Simulation summary

Compound & Symmetry & Functional & Direct absorption onset at α = 1 μm⁻¹ [eV] & Calculated E$_{onset}$ − E$_g$ [eV] & Direct absorption onset at α = 10 μm⁻¹ [eV] & Linear absorption coefficient (direct transitions, 589 nm) [per μm] & Ideal solar cell efficiency for a 0.5 μm thick absorber with direct absorption only [%] \\
\hline
calcium selenite & Pnma & r2SCAN shifted to the HSE06 gap & 5.96 & 0.31 & 6.11 & 0.00 & 0.0 \\